Crystal & Symmetry & Theory & Remark & ΔH$_{f}$ [eV per atom] \\
\hline
AuRhO2 & R-3m & SevenNet-l3i5 (machine-learned potential) & - & -0.45 \\
rhombohedral SbSc$_{2}$Te & R$\bar{3}$m & WC & doubtful: it includes the strain energy of another functional's geometry & -1.11 \\
trigonal AgLi$_{3}$Lu$_{4}$Se$_{8}$ & P$\bar{3}$m1 & PET-OMat-S (machine-learned potential) & - & -1.53 \\
rhombohedral As$_{2}$In$_{2}$Sr & R$\bar{3}$m & r2SCAN & - & -0.81 \\